Simulation summary

compound & space group & system & theory & remark & result \\
\hline
bixbyite diindium trioxide & #206 & N-Mg pair (N$_{O}$–Mg$_{In}$) & HSE06 & the host may rearrange around Mg_In–N_O(+4); the host may rearrange around Mg_In(+1); N_O(+5) may not be converged & complex binding energy for Fermi level at the host's own trapped hole's level (positive means attraction) 2.10 eV \\
GaAs (gallium monoarsenide) & - & Be-Be pair (Be$_{Ga}$–Be$_{Ga}$) & r²SCAN & - & complex binding energy for (Be$_{Ga}$–Be$_{Ga}$)$^{-2}$ formed from Be$_{Ga}^{-1}$ + Be$_{Ga}^{-1}$ (positive means attraction) -0.31 eV \\